Computed values

Task: estimate the HSEsol result for scotlandite (PbSO3).
Answer: computed electronic band gap 4.23 eV